Computed values

Within DFT-PBEsol, Pb<sub>2</sub>BiLa in P4/mmm (remark: doubtful) is found to have a density of states within about 0.4 eV of the Fermi level of 0.654 states/eV per atom.